Simulation summary

AlOs [Pm3̄m, cubic], V_Al–Ar complex, 7 Al and 4 Os around Ar, with one Os hop giving V_Os + Os_Al by r2SCAN meta-GGA (remark: not checked against measurements; the small cell strains the interstitial, raising its energy; the lone vacancy reconstructs, with one Os atom moved from its own site to a site of Al) -> binding energy of interstitial Ar to the vacancy (positive if they attract, without zero-point energy) 6.30 eV, binding energy of interstitial Ar to the vacancy (positive if they attract, with zero-point energy) 6.31 eV